crystal, space group, system, theory, result
Pt5GaP, P4/mmm, -, HSE06, "near-Fermi-level density of states (DOS, window half-width ≈ 0.4 eV) 0.130 states/eV per atom"
Nb14VSn, P4/mmm, "neutral Nb vacancy (site 1 of 5), 32-atom cell, from the pure elements", r2SCAN+SOC, energy of formation 2.37 eV